Computed values

crystal  system  theory  remark  log10 of the reverse rate constant in s⁻¹ (250 °C)
bare W(110)  reaction C4H12NSi* → CH3* + C3H9NSi* at a full inhibitor layer of bis(dimethylamino)dimethylsilane (bound by SiMe2(NMe2)2 → SiC4H12N* + C2H6N*; 1.3 per nm²), 1.48 nm² cell  transition-state theory on rev-vdW-DF2//r2SCAN+rVV10  r2SCAN+rVV10 missed its lab check on layers' densities and losses; the products may lie far above their lowest places; with estimated vibrations  10.5